DFT results

PBEsol gives a Zn substitutional on Ga (Zn_Ga) in cubic ordered In0.75Ga0.25Bi in P-43m (1 in every 4 substituted) a ΔE_sub of 0.17 eV.
PBEsol gives an Au substitutional on Cu (Au_Cu) in tetragonal SrCuGe in P4/nmm (1 in every 8 substituted) a ΔE_sub of -0.35 eV.
r²SCAN gives a Cr substitutional on Cu (Cr_Cu) (next to 4 Al and 4 Cu) in β1-Cu3Al (1 in every 24 substituted) (remark: doubtful) a net spin magnetisation per cell of 3.524 μB.
PET-OMAD-S (machine-learned potential) predicts that the (11-20) surface of CuH in P63mc (8.5 Å film) has a surface energy σ of 0.49 J/m2.
rev-vdW-DF2 gives orthorhombic Y2PtSi(010) in Amm2 (thickness t = 7.9 Å) a D(E) averaged from about 0.2 eV below to about 0.2 eV above E_F of 0.833 states/eV per atom.
r²SCAN predicts that tetragonal CsNa2CuS2(100) in I4/mmm (thickness t = 9.9 Å) has a computed band gap E_g of 1.90 eV.
HSE06 predicts that a thin film exposing the (001) face of EuCrO3 (around 8 Å in thickness) (remark: not the ground state) has a largest on-site spin moment of 6.101 μB.
r2SCAN+rVV10 predicts that a neutral Fe vacancy (V_Fe) in tetragonal FePdNi in I4mm (27-atom supercell, elemental reference states) has an energy of formation of 1.77 eV.